Compound, Symmetry, Functional, Atomic volume [Å³ per atom]
LaBr3(ClO2)2, C2/m, DFT (r2SCAN), 21.0
NaNb2S4, P2/m, DFT (LDA), 19.2
CsCu2P, P4/nmm, r2SCAN+rVV10, 24.8
vacancy-ordered double perovskite Cs2SnBr6, -, r2SCAN+rVV10, 34.8